formula & space group & case & theory & remark & result \\
\hline
OH-terminated α-quartz SiO$_{2}$(0001) with 9.7 OH nm⁻² as geminal silanols & - & N atom (in C8H26N4Sn; bonded to H, 2 C and Sn) of reacted Sn(NMe2)4 (turned into C8H26N4Sn (with H2 from the slab, on O)), adsorbate coverage of 0.70 per nm² & HSE06 ΔSCF on r²SCAN+rVV10 geometries & not checked against measurements; other products may be lower & XPS chemical shift of N 1s relative to nitrogen bonded to 2 C and Sn in gaseous tetrakis(dimethylamino)tin 2.91 eV \\
monoclinic HfO$_{2}$ & P2$_{1}$/c & nitrogen atom occupying an oxygen lattice site next to a sulfur atom occupying an oxygen lattice site, charge -1, on the O site with 3 Hf at 2.04 to 2.14 Å and the O site with 4 Hf at 2.14 to 2.25 Å, atom: N with 4 Hf at 2.11 to 2.19 Å and 4 O at 2.55 to 2.71 Å, part of the defect & r²SCAN ΔSCF & such values missed their lab check & N 1s binding energy minus that of nitrogen substituting for oxygen in charge state -1 0.09 eV; initial-state contribution to the N 1s core-level shift relative to substitutional N on the O site in charge state -1 0.12 eV; final-state component of the N 1s CLS (vs. N_O with q = -1) -0.03 eV \\
Ru(0001), with a quarter layer of O in hcp hollows (2×2) & - & N atom (in C2H6N; bonded to 2 C, and to Ru of the surface) of reacted Sn(NMe2)4 (split into C6H18N3Sn (on Ru) and C2H6N (on Ru)), coverage 0.99 per nm² & RPBE ΔSCF on r²SCAN+rVV10 geometries & not checked against measurements; other products may be lower & N 1s core-level shift (CLS) from N bonded to 2 C and one Sn in the isolated Sn(NMe2)4 molecule, aligned to the vacuum level by adding the adsorbate-free slab's work function -0.93 eV \\
β-Si3N4(0001) with 6.0 NH2 and 6.0 NH per nm² & - & N atom (in ClH7HfN3Si; bonded to 2 H and Hf; accepting an H bond from N) of the adsorbed product of the step Hf-N-H* + SiH2Cl2 → Hf-N-SiH2Cl* + HCl (earlier: HfCl4 binds at N-H and loses Cl as HCl, then NH3 replaces the grafted group's Cl with NH2, releasing HCl (three times)), coverage 0.67 per nm² & HSE06 ΔSCF on r²SCAN+rVV10 geometries & not checked against measurements; the product may have lower forms & nitrogen 1s core-electron binding energy shift (ΔCEBE) from N bonded to 3 H in gaseous NH$_{3}$ -4.27 eV \\
GaN & - & aluminum atom occupying a gallium lattice site next to a fluorine atom occupying a nitrogen lattice site, charge +2, atom: N with 1 Al at 1.85 Å and 3 Ga at 1.96 to 1.98 Å, 1.8 Å from the defect & HSE06 ΔSCF on r²SCAN geometries & such values missed their lab check & binding-energy shift of the N 1s photoemission peak from its position in the defect-free material 0.74 eV \\
AlN & - & germanium atom occupying an aluminum lattice site next to an aluminum vacancy, charge -2, atom: N with 1 Ge at 1.79 Å and 2 Al at 1.82 Å, 1.8 Å from the defect & r²SCAN ΔSCF & such values missed their lab check & binding-energy shift of the N 1s photoemission peak from its position in the defect-free material -1.55 eV; N 1s initial-state CLS vs. defect-free bulk -1.39 eV; ΔE$_{B}$(N 1s) due to final-state effects (vs. the pristine host) -0.16 eV \\